Computed values

| Compound | Space group | System | Theory | Remark | Result |
|---|---|---|---|---|---|
| wurtzite GaN with Ca on 16.7% of the cation sites and Zr on 16.7% of the cation sites | - | (0001) film at +2% biaxial strain, one quasi-random Ga32Ca8Zr8N48 cell, single domain | LDA | the same calculation in r2SCAN+rVV10 missed its lab check | piezoelectric constant d33,f of a clamped film (along its normal) 11.85 pm/V |
| Ge(111) with one F bonded to every outermost Ge atom | - | etch step (*Ge)3GeF + H2O(g) → (*Ge)3Ge(OH) + HF(g) (H2O replacing F), 1.25 nm² cell | r²SCAN+rVV10 | - | length of the new Ge-O bond in the product 1.77 Å |
| amorphous Ga-Zn oxide (Ga:Zn = 5:1) | - | O atom (bonded to 3 Ga; 3.93 Å from the defect) at interstitial H (charge -1; as H on metal; nearest metals Ga at 1.5 Å, Ga at 2.5 Å, Ga at 2.8 Å, Ga at 2.9 Å and Ga at 2.9 Å) | HSE06 on r²SCAN geometries | such values missed their lab check; a learned potential made the glass; usually not the lowest form at this charge; includes a lasting rearrangement of the glass | quadrupole coupling C_Q of ¹⁷O 5.51 MHz |
| the gas-phase dissociative ionization e⁻ + MnCp(CO)2(NCMe) → MnCp(CO)2 + MeCN⁺ + 2 e⁻ | - | NCMe: acetonitrile | r²SCAN-D4//ωB97X-D3(BJ) | not checked against measurements; the double hybrid and the other functionals disagree; a ground state's spin is unsure | thermochemical threshold energy at 0 K 13.08 eV |
| aqueous cleavage of the Si-O bond of Si((CH2)3NH2)(OH)2-OSiH3 (a cluster model of a low-k film or a silane's monolayer) by acid hydrolysis with H3O⁺ | - | 3 further explicit waters, etchant at 1 mol/L, associative path | ωB97M-V/C-PCM//B3LYP-D4 | this method missed its lab check | Gibbs energy barrier at 25 °C (largest rise from the reactants or any minimum reached first) 101.8 kJ/mol; log10 of the Eyring rate per bond in s⁻¹ (25 °C, 1 mol/L of etchant) -5.0 |
| ZrC | Fm-3m | solute Fe atoms, rich limits set by the pure elements or spontaneous vacancies, ignoring other compounds | RPBE on r²SCAN geometries | the same calculation in r2SCAN missed its lab check; this route is in doubt | equilibrium activation energy of diffusion by Zr vacancies, from its most stable site (Zr-rich) 8.58 eV; equilibrium activation energy of diffusion by Zr vacancies, from its most stable site (C-rich) 7.71 eV |
| TaC | Fm-3m | Ga interstitial (Ga(i)) | PBEsol on r²SCAN geometries | not checked against measurements; it pushes an atom of C off its site | solution energy (against bulk Ga) 8.68 eV |
| hydroxylated monoclinic HfO2 (-111) facet with 2.3 terminal OH and 2.3 μ-OH groups per nm² | - | surface O atom (bonded to 2 Hf, and to Zn of the adsorbate; 0.6 Å below the adsorbate-free surface's top heavy atom) beside the adsorbed product of the step O-H* + O-ZnEt* → (O)2Zn* + C2H6 (earlier: ZnEt2 binds at O-H and loses Et as C2H6), coverage 0.76 per nm² | r²SCAN+rVV10 | the product may have lower forms | shortest bond length O-Hf 2.13 Å; longest bond length O-Hf 2.18 Å; bond length O-Zn (to the adsorbate) 1.79 Å |
| reaction WOCl4* → WCl4* + O* on Si-terminated tetragonal WSi2(112) precovered with 4.8 CH3 per nm² | - | 1.24 nm² cell | rev-vdW-DF2 | - | W-O distance in the transition state (breaking bond) 2.84 Å; magnitude of the transition state's imaginary frequency (rigid slab) 31 cm-1; net Bader charge on the adsorbate in the transition state -1.67 e; zero-point correction to the forward barrier -0.01 eV |
| the aqueous cleavage of the Ge-Si bond of GeH2(SiH3)-SiH3 (a cluster model of SiGe) by HF2⁻ | - | 1 further explicit water, etchant at 1 mol/L, direct path with no adduct | ωB97M-V/SMD//B3LYP-D4 | this method missed its lab check; with so few waters the barrier may be far off; ωB97M-V's barriers for Ge and SiGe are far above those from measured etch rates | Gibbs energy barrier at 25 °C (largest rise from the reactants or any minimum reached first) 154.4 kJ/mol; log10 of the Eyring rate per bond in s⁻¹ (25 °C, 1 mol/L of etchant) -14.3; log10 of the second-order Eyring rate constant per bond in L mol⁻¹ s⁻¹ (25 °C, dilute limit) -14.3 |
| the reaction Ir(C2H4)* → Ir* + C2H4* on Ir(100) | - | - | RPBE//rev-vdW-DF2 | this method puts whole depositions too far uphill | reaction energy (each species adsorbed separately) 0.52 eV |
| hexagonal La2O3 | - | vacancy–N complex (Va(La)–N(O)), charge +4, at a 4-fold site of O, C1 symmetry, local vibrational mode: the 3rd highest of 6, mostly of atoms other than the defect's N | r2SCAN | - | share of the mode's kinetic energy (on an O 1.28 Å from the defect's N) 0.42; share of the mode's kinetic energy (on an O 1.24 Å from the defect's N, the higher in share of 2 such) 0.28; share of the mode's kinetic energy (on an O 1.24 Å from the defect's N, the lower in share of 2 such) 0.28; share of the mode's kinetic energy (on the defect's N) 0.03 |